First-principles data

According to rVV10, Y3In5N8 (Cmm2) (+2.4% biaxial strain in the (001) plane, other dimensions held) has an electron effective mass m* of 0.15 m₀.
At the revPBE+D3 level, MgSn5O6 (P4mm, No. 99) shows an electron effective mass m* of 0.34 m₀.